rev-vdW-DF2 predicts that HfSSe/ZrS2 heterobilayer (top/bottom) in AbC/BaC stacking, upper layer Se-Hf-S bottom to top (sites lettered from the bottom, anions in capitals, strained to a common lattice) (remark: not checked against measurements; sensitive to the choice of valence shells) has a total energy relative to the AbC AcB stacking of 5.64 meV per unit cell and an interlayer spacing d (between the facing atomic planes) of 3.063 Å. optB86b-vdW predicts that a bilayer of SnSSe (Se-Sn-S from the bottom) on ZrSe2 in AbC CbA stacking (sites lettered from the bottom, anions in capitals, strained to a common lattice) (remark: not checked against measurements; sensitive to the choice of valence shells) has a total energy relative to the AbC AcB stacking of 83.70 meV per unit cell and an interlayer spacing d (between the facing atomic planes) of 3.624 Å. optB86b-vdW gives a PtSSe (S-Pt-Se from the bottom) on HfS2 bilayer midway between AbC AcB and AbC BaC stacking (sites lettered from the bottom, anions in capitals, strained to a common lattice) (remark: not checked against measurements; sensitive to the choice of valence shells) a total energy relative to the AbC AcB stacking of 19.17 meV per unit cell and an interlayer spacing d (between the facing atomic planes) of 3.049 Å.